DFT results

Crystal & Symmetry & Case & Method & Remark & Result \\
\hline
Li2HfTeO6 & R3 & P substituting for O (4-fold site), 1 in 24 & r²SCAN & - & M$_{tot}$ per cell 1 Bohr magnetons; largest on-site spin moment 0.449 Bohr magnetons \\
Ba$_{2}$In$_{3}$Bi$_{2}$ (100) surface & #12 & 17.3 Å slab & GGA-PBEsol & - & electron work function 3.43 eV \\
Ti$_{4}$C$_{2}$SSe & #187 & - & GGA-PBEsol & - & formation energy from the elements -1.29 eV atom⁻¹ \\
wurtzite GaN & - & Au$_{Ga}$ center, 1/18 substitution & GGA-PBEsol & - & M$_{tot}$ per cell 2 Bohr magnetons; largest on-site spin moment 0.475 Bohr magnetons \\
Pt$_{2}$AgZn$_{2}$ (100) surface & #127 & 7.3 Å slab & GGA-PBEsol & doubtful: the k-mesh, or the interpolation on it, may be too coarse & electron work function 4.77 eV \\
Ba$_{3}$Ti$_{2}$SnO$_{9}$ & #164 & neutral Vac$_{O}$ center (next to 1 Sn and 1 Ti), 30-atom supercell, elemental reference states & MS-B86bl & doubtful: it includes the strain energy of another functional's geometry & formation energy 3.71 eV \\
GaAl$_{4}$NAs$_{4}$ & #8 & Te$_{As}$ center (site 1 of 4), 1/20 substitution & HSE & - & calculated largest eigenvalue gap in the neighborhood of the Fermi level 1.147 eV; calculated energy gap between occupied and unoccupied states 0.000 eV \\
Pd2Te2SeS & - & B substituting for Se in a sheet, 1 in 4 & optB88-vdW & doubtful: it includes the strain energy of another functional's geometry & ΔE$_{sub}$ 2.49 eV \\
Al$_{8}$Mn$_{4}$Y & I4/mmm & neutral vacancy on the Mn sublattice (V$_{Mn}$), 26 atoms per supercell, pure elements as reference & TM & doubtful: it includes the strain energy of another functional's geometry & formation energy 2.11 eV \\
CaPtAs & P-6m2 & Sr substituting for Ca, 12.5% Sr & TPSS & doubtful & density of states within about 0.4 eV of the Fermi energy 0.396 states/eV per atom \\
Sn$_{2}$Zr$_{3}$Se$_{8}$ & #12 & - & r²SCAN & - & formation energy from the elements -1.17 eV atom⁻¹ \\
EuCd$_{11}$ & #141 & neutral He$_{i}$ center, periodic cell with 24 atoms & GGA-PBEsol & - & largest displacement magnitude among host-lattice atoms 0.605 angstrom \\